{"formula": "4H-SiC", "sg": "P63mc", "case": "Cr on Si's site, on the 2b site with 4 C neighbours at a mean 1.89 Å, in the growth that favours it most, with chemical potentials relative to the elements of -0.01 eV for Cr and -0.59 eV for Si", "xc": "r2SCAN with HSE06 band edges", "remark": "not checked against measurements", "energy of formation for net charge +2 with the electron chemical potential at the VBM [eV]": 1.22, "energy of formation for net charge +1 with the electron chemical potential at the VBM [eV]": 1.32, "energy of formation for net charge 0 with the electron chemical potential at the VBM [eV]": 1.81, "energy of formation for net charge -1 with the electron chemical potential at the VBM [eV]": 4.49, "energy of formation for net charge -2 with the electron chemical potential at the VBM [eV]": 7.74, "defect formation enthalpy with the Fermi energy at midgap [eV]": 1.81}
{"formula": "alpha-quartz germanium dioxide", "case": "In_Ge defect, Δμi = 0 for all elements, relative to the elemental phases", "xc": "HSE06", "remark": "not converged with the cell's size; not checked against measurements", "energy of formation for net charge +3 with the electron chemical potential at the VBM [eV]": -1.28}
{"formula": "cubic strontium titanate", "sg": "No. 221", "case": "Si_Ti defect, under the most favourable growth conditions for the dopant, Δμ_Si = -0.34 eV and Δμ_Ti = -1.28 eV relative to the elemental phases", "xc": "r2SCAN with HSE06 band edges + a polaron self-interaction correction", "remark": "not checked against measurements", "energy of formation for net charge +1 with the electron chemical potential at the VBM [eV]": 0.48}
{"formula": "zinc-blende ZnSe", "sg": "F-43m", "case": "In on Zn's site, in the growth that favours it most, with chemical potentials relative to the elements of 0 eV for In and -0.34 eV for Zn", "xc": "r2SCAN with HSE06 band edges + a hydrogenic model with r2SCAN's band mass", "remark": "not checked against measurements", "energy of formation for net charge 0 with the electron chemical potential at the VBM [eV]": 1.28}
{"formula": "2H-molybdenum diselenide", "case": "Si_Se defect, under the most favourable growth conditions for the dopant, Δμ_Si = -0.59 eV and Δμ_Se = -0.98 eV relative to the elemental phases", "xc": "r2SCAN+rVV10 with HSE06 band edges", "remark": "the defect may not keep this charge in a larger cell; not checked against measurements", "energy of formation for net charge -2 with the electron chemical potential at the VBM [eV]": 4.68}
{"formula": "c-boron nitride", "case": "As_i defect, under the most favourable growth conditions for the dopant, Δμ_As = 0 eV relative to the elemental phase", "xc": "r2SCAN with HSE06 band edges", "remark": "a lower state may be missing; not converged with the cell's size; the guest may have taken a host atom's site; not checked against measurements", "energy of formation for net charge +1 with the electron chemical potential at the VBM [eV]": 14.75, "energy of formation for net charge 0 with the electron chemical potential at the VBM [eV]": 17.75, "energy of formation for net charge -1 with the electron chemical potential at the VBM [eV]": 21.06, "defect formation enthalpy with the Fermi energy at midgap [eV]": 17.65}
{"formula": "indium antimonide", "case": "Ge_Sb defect, under the most favourable growth conditions for the dopant, Δμ_Ge = 0 eV and Δμ_Sb = -0.41 eV relative to the elemental phases", "xc": "r2SCAN+rVV10 with HSE06 band edges + a hydrogenic model with r2SCAN's band mass", "remark": "an unsure finite-size correction; not checked against measurements", "energy of formation for net charge 0 with the electron chemical potential at the VBM [eV]": 0.65}
{"formula": "anatase TiO2", "sg": "I41/amd", "case": "interstitial Cr, in the growth that favours it most, with chemical potentials relative to the elements of -0.15 eV for Cr", "xc": "r2SCAN with HSE06 band edges", "remark": "a lower state may be missing; an unsure finite-size correction; not checked against measurements", "energy of formation for net charge +6 with the electron chemical potential at the VBM [eV]": -13.71, "energy of formation for net charge +5 with the electron chemical potential at the VBM [eV]": -13.16}
{"formula": "Si2ON2", "sg": "Cmc21", "case": "interstitial Cu, in the growth that favours it most, with chemical potentials relative to the elements of 0 eV for Cu", "xc": "r2SCAN with HSE06 band edges", "remark": "a lower state may be missing; not checked against measurements", "energy of formation for net charge +1 with the electron chemical potential at the VBM [eV]": -0.65, "energy of formation for net charge 0 with the electron chemical potential at the VBM [eV]": 4.28, "energy of formation for net charge -1 with the electron chemical potential at the VBM [eV]": 8.71, "defect formation enthalpy with the Fermi energy at midgap [eV]": 2.66}
{"formula": "zircon-type hafnium silicate", "case": "Ge_Si defect, under the most favourable growth conditions for the dopant, Δμ_Ge = -3.37 eV and Δμ_Si = -7.1 eV relative to the elemental phases", "xc": "r2SCAN with HSE06 band edges", "remark": "not checked against measurements", "energy of formation for net charge 0 with the electron chemical potential at the VBM [eV]": 0.28, "energy of formation for net charge -1 with the electron chemical potential at the VBM [eV]": 6.49, "energy of formation for net charge -2 with the electron chemical potential at the VBM [eV]": 12.12, "defect formation enthalpy with the Fermi energy at midgap [eV]": 0.28}
{"formula": "InAl7N8", "sg": "No. 8", "case": "Cr_Al defect, chemically ordered alloy, 4b position with a first shell of 4 N at a mean radius of 1.89 Å, μ − μ_element = -1.55 eV for Cr and -3.06 eV for Al", "xc": "r2SCAN with HSE06 band edges", "remark": "not checked against measurements", "energy of formation for net charge +2 with the electron chemical potential at the VBM [eV]": -1.83, "energy of formation for net charge +1 with the electron chemical potential at the VBM [eV]": -1.09, "energy of formation for net charge 0 with the electron chemical potential at the VBM [eV]": 1.57, "energy of formation for net charge -1 with the electron chemical potential at the VBM [eV]": 5.47, "energy of formation for net charge -2 with the electron chemical potential at the VBM [eV]": 10.31, "defect formation enthalpy with the Fermi energy at midgap [eV]": 1.18}
{"formula": "hafnium oxide", "sg": "No. 29", "case": "C_Hf defect, under the most favourable growth conditions for the dopant, Δμ_C = -1.89 eV and Δμ_Hf = -9.15 eV relative to the elemental phases", "xc": "r2SCAN with HSE06 band edges", "remark": "not checked against measurements", "energy of formation for net charge +4 with the electron chemical potential at the VBM [eV]": -0.24, "energy of formation for net charge +3 with the electron chemical potential at the VBM [eV]": 0.15, "energy of formation for net charge +2 with the electron chemical potential at the VBM [eV]": 0.73, "energy of formation for net charge 0 with the electron chemical potential at the VBM [eV]": 2.27, "energy of formation for net charge -1 with the electron chemical potential at the VBM [eV]": 6.99, "energy of formation for net charge -2 with the electron chemical potential at the VBM [eV]": 10.42}
{"formula": "rutile tin dioxide", "case": "vanadium on the Sn site, under the most favourable growth conditions for the dopant, Δμ_V = -4.04 eV and Δμ_Sn = -1.75 eV relative to the elemental phases", "xc": "r2SCAN with HSE06 band edges", "remark": "not checked against measurements", "energy of formation for net charge +1 with the electron chemical potential at the VBM [eV]": -1.30, "energy of formation for net charge 0 with the electron chemical potential at the VBM [eV]": 0.37, "energy of formation for net charge -1 with the electron chemical potential at the VBM [eV]": 3.60, "defect formation enthalpy with the Fermi energy at midgap [eV]": 0.12}
{"formula": "zinc-blende AlAs", "sg": "F-43m", "case": "Ir on Al's site, in the growth that favours it most, with chemical potentials relative to the elements of -1.11 eV for Ir and -0.96 eV for Al", "xc": "r2SCAN with HSE06 band edges", "remark": "not checked against measurements", "energy of formation for net charge +2 with the electron chemical potential at the VBM [eV]": 2.04, "energy of formation for net charge 0 with the electron chemical potential at the VBM [eV]": 3.06, "energy of formation for net charge -1 with the electron chemical potential at the VBM [eV]": 4.65, "energy of formation for net charge -2 with the electron chemical potential at the VBM [eV]": 6.79, "energy of formation for net charge -3 with the electron chemical potential at the VBM [eV]": 9.70, "defect formation enthalpy with the Fermi energy at midgap [eV]": 3.06}
{"formula": "YAl3N4", "sg": "No. 8", "case": "Ni_Y defect, ordered alloy, at the chemical-potential limit that minimizes the defect formation energy, μ_Ni = 0 eV and μ_Y = -2.89 eV referenced to the elements", "xc": "r2SCAN with HSE06 band edges", "remark": "the host itself is unstable; the chemical potentials are unsure; not checked against measurements", "energy of formation for net charge +3 with the electron chemical potential at the VBM [eV]": -1.07, "energy of formation for net charge +2 with the electron chemical potential at the VBM [eV]": -0.86, "energy of formation for net charge +1 with the electron chemical potential at the VBM [eV]": -0.60, "energy of formation for net charge 0 with the electron chemical potential at the VBM [eV]": 0.36, "energy of formation for net charge -1 with the electron chemical potential at the VBM [eV]": 2.61, "energy of formation for net charge -2 with the electron chemical potential at the VBM [eV]": 6.49}
{"formula": "ScAl7N8", "sg": "No. 8", "case": "Si_Sc defect, ordered alloy, at the chemical-potential limit that minimizes the defect formation energy, μ_Si = 0 eV and μ_Sc = -2.13 eV referenced to the elements", "xc": "r2SCAN with HSE06 band edges + a polaron self-interaction correction", "remark": "the host itself is unstable; the chemical potentials are unsure; not checked against measurements", "energy of formation for net charge 0 with the electron chemical potential at the VBM [eV]": 0.17}
{"formula": "rhombohedral antimony telluride", "case": "Mo_i defect, under the most favourable growth conditions for the dopant, Δμ_Mo = -0.48 eV relative to the elemental phase", "xc": "r2SCAN+rVV10 with HSE06 band edges", "remark": "an unsure finite-size correction; a lower state may be missing; not checked against measurements", "energy of formation for net charge +2 with the electron chemical potential at the VBM [eV]": 2.02, "energy of formation for net charge +1 with the electron chemical potential at the VBM [eV]": 2.35, "energy of formation for net charge 0 with the electron chemical potential at the VBM [eV]": 2.51, "defect formation enthalpy with the Fermi energy at midgap [eV]": 2.45}
{"formula": "cubic yttrium oxide", "case": "Pd_Y defect, Wyckoff 8a site with 6 O neighbours, mean distance 2.28 Å, under the most favourable growth conditions, Δμ_Pd = -0.11 eV and Δμ_Y = -8.04 eV relative to the elemental phases", "xc": "r2SCAN with HSE06 band edges", "remark": "not checked against measurements", "energy of formation for net charge +3 with the electron chemical potential at the VBM [eV]": -0.53, "energy of formation for net charge +1 with the electron chemical potential at the VBM [eV]": -0.83, "energy of formation for net charge 0 with the electron chemical potential at the VBM [eV]": 1.57, "energy of formation for net charge -1 with the electron chemical potential at the VBM [eV]": 4.26, "energy of formation for net charge -2 with the electron chemical potential at the VBM [eV]": 8.25, "energy of formation for net charge -3 with the electron chemical potential at the VBM [eV]": 12.33}
{"formula": "2H-molybdenum ditelluride", "case": "W_Mo defect, under the most favourable growth conditions for the dopant, Δμ_W = 0 eV and Δμ_Mo = -0.58 eV relative to the elemental phases", "xc": "r2SCAN+rVV10 with HSE06 band edges", "remark": "not checked against measurements", "energy of formation for net charge 0 with the electron chemical potential at the VBM [eV]": 0.07, "defect formation enthalpy with the Fermi energy at midgap [eV]": 0.07}
{"formula": "zeta-niobium pentoxide", "case": "Ru_Nb defect, Δμi = 0 for all elements, relative to the elemental phases", "xc": "HSE06", "remark": "a hybrid suits this metal reservoir poorly; not checked against measurements", "energy of formation for net charge -1 with the electron chemical potential at the VBM [eV]": 9.43, "energy of formation for net charge -2 with the electron chemical potential at the VBM [eV]": 12.37, "energy of formation for net charge -3 with the electron chemical potential at the VBM [eV]": 15.99}
{"formula": "indium arsenide", "case": "P_In defect, under the most favourable growth conditions for the dopant, Δμ_P = 0 eV and Δμ_In = -0.72 eV relative to the elemental phases", "xc": "r2SCAN+rVV10 with HSE06 band edges", "remark": "not checked against measurements", "energy of formation for net charge +2 with the electron chemical potential at the VBM [eV]": 0.79, "defect formation enthalpy with the Fermi energy at midgap [eV]": 1.21}
{"formula": "tetragonal barium titanate", "sg": "No. 99", "case": "Zn_i defect, under the most favourable growth conditions for the dopant, Δμ_Zn = 0 eV relative to the elemental phase", "xc": "r2SCAN with HSE06 band edges", "remark": "the perfect host is probably unstable at 0 K; a lower state may be missing; not checked against measurements", "energy of formation for net charge +2 with the electron chemical potential at the VBM [eV]": -1.86, "defect formation enthalpy with the Fermi energy at midgap [eV]": 1.44}
{"formula": "alpha-Al2O3", "sg": "R-3c", "case": "interstitial W, with the pure elements as reservoirs", "xc": "HSE06", "remark": "a lower state may be missing; an unsure finite-size correction; a hybrid suits this metal reservoir poorly; not checked against measurements", "energy of formation for net charge +6 with the electron chemical potential at the VBM [eV]": -8.61}
{"formula": "In4AsP3", "sg": "No. 215", "case": "Cu_i defect, ordered phase of the alloy, optimal growth conditions for incorporation, Cu chemical potential 0 eV relative to its elemental reference", "xc": "r2SCAN+rVV10 with HSE06 band edges + a hydrogenic model with r2SCAN's band mass", "remark": "a lower state may be missing; not checked against measurements", "energy of formation for net charge 0 with the electron chemical potential at the VBM [eV]": 1.53}